| Compound | Symmetry | Case | Method | Remark | Oxygen-17 hyperfine interaction tensor eigenvalue closest to zero [MHz] | Oxygen-17 hyperfine interaction tensor eigenvalue with the middle absolute value [MHz] | Largest-magnitude principal value of the ¹⁷O hyperfine tensor [MHz] | Core-polarization contribution to the ¹⁷O isotropic hyperfine coupling constant [MHz] |
|---|---|---|---|---|---|---|---|---|
| baddeleyite-type HfO₂ | - | Co(Hf) center, charge -1, spin 2, about C1 symmetry, nucleus: O with 1 Co at 2.02 Å and 2 Hf at 2.02 to 2.03 Å, 2.02 Å from the atom with the most spin | HSE06 | - | -7.57 | -10.1 | -26.7 | 5.20 |
| α-quartz SiO₂ | P3₂21 | N(O)–N(O) pair, charge -1, spin 1/2, about C1 symmetry, nucleus: O with 2 Si at 1.60 to 1.63 Å, 2.68 Å from the atom with the most spin | HSE06 | HSE06, which gave the structure, may spread the hole too far | -7.93 | -8.10 | -19.3 | 2.74 |
| alpha-Al₂O₃ | - | Cr(Al) center, charge 0, spin 3/2, about C3 symmetry, nucleus: O with 3 Al at 1.85 to 1.99 Å and 1 Cr at 1.99 Å, 1.99 Å from the atom with the most spin, mean of 3 alike | HSE06 | - | -0.29 | 0.90 | 3.66 | -0.14 |